Calculations on Y2O6Se [I41/acd, tetragonal] with r2SCAN yield a distance to the next valence band of 0.00 eV.